Calculated properties

Crystal	Space group	Theory	Energy relative to the composition-weighted average of Ca2ZnSi and Ca2CdSi in their Fm-3m forms [meV per atom]
Ca4ZnCdSi2	P4/mmm, #123	PET-OMat-S (machine-learned potential)	0.804